wurtzite GaN in P63mc, vacancy of Ga next to interstitial F, charge -1, spin 1/2, about C1 symmetry, nucleus: Ga with 4 N at 1.93 to 1.95 Å, 1.93 Å from the atom with the most spin
functional: PBEsol on HSE06 geometries
remark: the isotropic part lacks core polarization
⁶⁹Ga isotropic hyperfine coupling: -71.2 MHz
axial hyperfine coupling constant b of ⁶⁹Ga (with A∥ = a + 2b): 2.93 MHz

β-gallia in C2/m, V_Ga-F_O, charge -1, spin 1/2, on the Ga site with 4 O at a mean 1.84 Å and the O site with 3 Ga at a mean 1.91 Å, about Cs symmetry, nucleus: Ga with 4 O at 1.82 to 1.86 Å, 4.28 Å from the atom with the most spin
functional: HSE06
remark: the isotropic part lacks core polarization
⁶⁹Ga isotropic hyperfine coupling: -4.02 MHz
axial hyperfine coupling constant b of ⁶⁹Ga (with A∥ = a + 2b): 0.41 MHz

indium gallium zinc oxide in P2/m, V_In-W_In, Ga and Zn ordered in rows, charge +1, spin 1/2, on the In site with 6 O at a mean 2.19 Å and the In site with 6 O at a mean 2.19 Å, about C1 symmetry, nucleus: Ga with 5 O at 1.87 to 2.16 Å, 4.78 Å from the atom with the most spin
functional: r2SCAN on HSE06 geometries
remark: the isotropic part lacks core polarization; in a test radical the isotropic part was over 25% off the all-electron value
⁶⁹Ga isotropic hyperfine coupling: -8.29 MHz
axial hyperfine coupling constant b of ⁶⁹Ga (with A∥ = a + 2b): 0.32 MHz